Calculated properties

| Crystal | Symmetry | Case | Theory | Remark | Surface energy [J/m²] |
|---|---|---|---|---|---|
| InAlNSb | R3m, No. 160 | (11-20) slab, 7.7 Å thick layer | LDA | - | 0.41 |
| γ′-NbCo3 | - | (111) slab, 8.3 Å thick layer | PBE | doubtful: it includes the strain energy of another functional's geometry | 2.62 |
| η2-AlCu | - | (100) slab, 10.8 Å thick layer | EAM (force field) | - | 1.61 |
| Ni3In2Bi2 | C2/m, No. 12 | (001) slab, 10.2 Å thick layer | PBEsol | - | 0.88 |
| MnP-type PtGe | Pnma, No. 62 | (010) slab, 3.7 Å thick layer | LDA | doubtful: it includes the strain energy of another functional's geometry | 1.22 |
| B33 ZrNi | Cmcm, No. 63 | (010) slab, 5.0 Å thick layer | PBE | - | 1.53 |
| CoNiAl2 | P4/mmm, No. 123 | (110) slab, 6.0 Å thick layer | PBEsol | - | 2.08 |
| FeNiB2 | Pmn2_1, No. 31 | (100) slab, 9.2 Å thick layer | r²SCAN | doubtful: it includes the strain energy of another functional's geometry | 3.23 |
| Ti2InC | P6_3/mmc, No. 194 | (11-20) slab, 4.7 Å thick layer | PET-OMAD-S (machine-learned potential) | - | 2.32 |
| roquesite (CuInS2) | - | (110) slab, 5.9 Å thick layer | PBEsol+D3 | doubtful: it includes the strain energy of another functional's geometry | 0.71 |
| VPtSi | F-43m | (110) surface, 10.2 Å film | PET-OMat-S (machine-learned potential) | - | 1.69 |
| TaNbB2 | Amm2, No. 38 | (010) slab, 9.8 Å thick layer | SevenNet-l3i5 (machine-learned potential) | - | 3.50 |
| TaNbP2 | Cm | (010) surface, 5.0 Å film | PBE | - | 2.71 |
| TlSe-type TlInTe2 | - | (101) slab, 10.9 Å thick layer | PBEsol | - | 0.40 |
| TiSiC2 | R3m | (11-20) surface, 7.9 Å film | PBEsol | - | 2.12 |
| In4AlAs5 | I-4m2, No. 119 | (100) slab, 4.3 Å thick layer | PBEsol | - | 0.50 |